Computed values

| crystal | space group | case | functional | remark | result |
|---|---|---|---|---|---|
| otherwise H-covered Si(001)-2×1 | - | band of the symmetric Ge-H stretch of GeH3 bonded to Ge (one mode per cell) at the reacting site after the step GeH4(g) → GeH3* + H* (at the two atoms of one dimer (bare Si and bare Ge)), 2.4 nm² cell | rev-vdW-DF2 | the product may have lower forms | band position (harmonic approximation) 2037 1/cm |
| α-quartz SiO2 | P3221 | B on Si's site next to C on O's site, charge +1, C1 symmetry, local vibrational mode: the 4th highest of 4, shared by the defect's C and B, in a phonon gap | DFT (r2SCAN) | its lab check passed, but had no case like this | harmonic wavenumber ν̃ 1018 1/cm; harmonic LVM frequency for ¹⁰B instead of ¹¹B at the defect B site 1027 1/cm; harmonic vibrational wavenumber after ¹²C → ¹³C isotopic substitution of the defect's C 1003 1/cm |
| baddeleyite-type hafnia | - | complex formed by a nitrogen interstitial and a nitrogen interstitial, charge 0, C1 symmetry, local vibrational mode: the only one, mainly a stretch of N-N | DFT (r2SCAN) | its lab check passed, but had no case like this | harmonic wavenumber ν̃ 2112 1/cm; vibrational frequency in the harmonic approximation with both defect N atoms labeled as ¹⁵N rather than ¹⁴N 2041 1/cm |
| gaseous S2F2⁺ | - | doublet, cation of: disulfur difluoride | ωB97X-D3(BJ) | - | harmonic normal-mode frequency no. 1 of 6 counted from the lowest 145 1/cm; harmonic normal-mode frequency no. 2 of 6 counted from the lowest 246 1/cm; harmonic normal-mode frequency no. 3 of 6 counted from the lowest 377 1/cm; harmonic normal-mode frequency no. 4 of 6 counted from the lowest 574 1/cm; harmonic normal-mode frequency no. 5 of 6 counted from the lowest 874 1/cm; harmonic normal-mode frequency no. 6 of 6 counted from the lowest 923 1/cm |
| (NH2 + H)/AlN(10-10) at full coverage (one NH2 atop each surface Al, one H atop each surface N) | - | band of the Hf-Cl stretch of Cl bonded to Hf (one mode per cell) at the reacting site after the step N-H* + HfCl4 → N-HfCl3* + HCl, 0.9 nm² surface cell | rev-vdW-DF2 | the product may have lower forms; less sure, as it couples to atoms that were held | band position (harmonic approximation) 351 1/cm |
| β-Ga2O3 | C2/m | Ti on Ga's site next to interstitial O, charge +1, at a 6-fold site of Ga and a 3-fold site of O, C1 symmetry, local vibrational mode: the only one, mainly a stretch of O-O | PBEsol at r²SCAN's lattice | its lab check passed, but had no case like this | harmonic wavenumber ν̃ 822 1/cm |
| β-silicon nitride | P63/m | complex formed by a carbon-for-silicon substitution and a hydrogen interstitial, charge +1, C1 symmetry, local vibrational mode: the highest of 5, mainly a stretch of N-H | DFT (r2SCAN) | - | harmonic wavenumber ν̃ 3607 1/cm; ω_harm (defect H → D) 2628 1/cm; harmonic LVM frequency for ¹⁵N instead of ¹⁴N at one nitrogen located 1.00 Å from the defect hydrogen 3600 1/cm |
| InGaZnO4 | P2/m | vacancy of Ga next to interstitial H, Ga and Zn ordered in rows, charge -2, Cs symmetry, local vibrational mode: the 3rd highest of 3, a bend or wag of H across its bond to O | HSE06 at r²SCAN's lattice | - | harmonic wavenumber ν̃ 831 1/cm |
| ordered Hf0.5Zr0.5O2 | Pc | complex formed by an yttrium-for-zirconium substitution and a hydrogen interstitial, polar orthorhombic phase, Hf and Zr in alternate (001) planes, charge 0, C1 symmetry, local vibrational mode: the 2nd highest of 3, a bend or wag of H across its bond to O | PBEsol at r²SCAN's lattice | - | harmonic wavenumber ν̃ 918 1/cm |
| Si2N2O | Cmc21 | vacancy of O next to interstitial H, charge -2, C1 symmetry, local vibrational mode: the only one, mainly a stretch of Si-H | RPBE at r²SCAN's lattice | - | harmonic wavenumber ν̃ 1824 1/cm |
| MgO | Fm-3m | B on Mg's site next to interstitial H, charge 0, C3v symmetry, local vibrational mode: the 3rd highest of 4 | RPBE at r²SCAN's lattice | its lab check passed, but had no case like this | harmonic wavenumber ν̃ 850 1/cm |
| hydroxylated α-Al2O3(0001) surface with 15.3 bridging OH groups per nm² | - | band of the bend of OH bonded to two Al (the 3rd highest in wavenumber of 4 such; 4 modes per cell) at the reacting site after the step O-H* + O-MoF5* → (O)2MoF4* + HF (earlier: MoF6 binds at O-H and loses F as HF), 1.4 nm² surface cell | DFT-PBEsol | such values missed their lab check in r2SCAN+rVV10; the product may have lower forms | harmonic freq. (intensity-weighted avg.) 802 1/cm |
| bare Mo(110) | - | band of the antisymmetric C-H stretch of CH2 bonded to C and S (mixed with the antisymmetric C-H stretch of CH3 bonded to C; one mode per cell) at the reacting site after the step EtSH → SEt* + H* (EtSH dissociates at a bond to H), 1.1 nm² cell | r²SCAN+rVV10 | such values missed their lab check in r2SCAN+rVV10; the product may have lower forms | band position (harmonic approximation) 3113 1/cm; Morse-corrected vibrational frequency 2983 1/cm; harmonic wavenumber ν̃ of the deuterated analogue (D instead of H) 2310 1/cm |
| gaseous HfClBr2⁻ | - | singlet, anion of: dibromochlorohafnium | ωB97X-D3(BJ) | - | harmonic normal-mode frequency no. 1 of 6 counted from the lowest 30 1/cm; harmonic normal-mode frequency no. 2 of 6 counted from the lowest 43 1/cm; harmonic normal-mode frequency no. 3 of 6 counted from the lowest 61 1/cm; harmonic normal-mode frequency no. 4 of 6 counted from the lowest 209 1/cm; harmonic normal-mode frequency no. 5 of 6 counted from the lowest 232 1/cm; harmonic normal-mode frequency no. 6 of 6 counted from the lowest 328 1/cm |
| diamond-cubic Ge | Fd-3m | In on Ge's site next to interstitial H, at the measured lattice, charge 0, Cs symmetry, local vibrational mode: the highest of 3, mainly a stretch of Ge-H | DFT (r2SCAN) | the cell may be too small; rough, as the stretch pulls hard on its neighbours | harmonic wavenumber ν̃ 2071 1/cm; harmonic wavenumber for a supercell of 64 lattice sites with single-k-point sampling 2053 1/cm; ω_harm (defect H → D) 1470 1/cm |
| gaseous WHF2⁺ | - | triplet, cation of: difluorohydridotungsten | ωB97X-D3(BJ) | - | harmonic normal-mode frequency no. 1 of 6 counted from the lowest 155 1/cm; harmonic normal-mode frequency no. 2 of 6 counted from the lowest 168 1/cm; harmonic normal-mode frequency no. 3 of 6 counted from the lowest 680 1/cm; harmonic normal-mode frequency no. 4 of 6 counted from the lowest 814 1/cm; harmonic normal-mode frequency no. 5 of 6 counted from the lowest 819 1/cm; harmonic normal-mode frequency no. 6 of 6 counted from the lowest 2145 1/cm |
| otherwise H-covered 4H-SiC(11-20) | - | band of the Si-H stretch of SiH bonded to three C (the higher in wavenumber of 2 such; 2 modes per cell) at the reacting site before the step SiH4(g) → SiH3* + H* (at two bonded surface atoms (bare Si and bare C)), 1.1 nm² cell | r²SCAN+rVV10 | - | harmonic freq. (intensity-weighted avg.) 2197 1/cm; Morse-corrected vibrational frequency 2119 1/cm; harmonic wavenumber ν̃ of the deuterated analogue (D instead of H) 1580 1/cm |
| hydroxylated wurtzite ZnO(10-10), with 3.0 terminal OH, 3.0 bridging OH and 3.0 H2O per nm² | - | band of the O-H stretch of hydrogen-bonded OH bonded to three Zn (4 modes per cell), 1.3 nm² cell | rev-vdW-DF2 | such values missed their lab check in r2SCAN+rVV10 | harmonic freq. (intensity-weighted avg.) 3001 1/cm |
| zinc-blende Si0.5Ge0.5 | F-43m | boron interstitial, an ordered alloy, charge +1, C3v symmetry, local vibrational mode: the highest of 3 found about its light atoms | RPBE at r²SCAN's lattice | the structure may be metastable in r2SCAN; further local modes may be missing | harmonic wavenumber for a supercell of 64 lattice sites with single-k-point sampling 662 1/cm |